Calculated properties

With rev-vdW-DF2, we obtain for MoO–acac bond cleavage in MoO(acac)*, leaving MoO* and acac*, on Mo(111) (acac: acetylacetonate) (remark: this method missed its lab check; only an estimate, as no saddle converged) an activation barrier relative to the adsorbed reactant of 1.09 eV. Calculations on the reaction Al(Me-amd)(CH3)* → Al(Me-amd)* + CH3* on Ru(10-15) (Me-amd: N,N'-dimethylacetamidinate) with rev-vdW-DF2 (remark: this method missed its lab check) yield an activation barrier relative to the adsorbed reactant of 0.00 eV.